Simulation summary

LiAlPtSn (F-43m) / DFT-PBEsol / crystal density: 9.026 g/cc / average distance from each atom to its closest neighbor: 2.749 angstrom / lattice parameter a: 6.349 angstrom / average distance from the Al site to its 8 nearest neighbors: 2.749 angstrom